Simulation summary

| formula | space group | method | result |
|---|---|---|---|
| tetragonal AlHfBi | P4/nmm | PET-OMat-S (machine-learned potential) | frequency of the lowest Γ-point optical mode (negative values denote imaginary frequencies) 55.16 cm-1 |
| omeiite (OsAs$_2$) | Pnnm | DFT-PBEsol | enthalpy of formation -0.23 eV atom⁻¹ |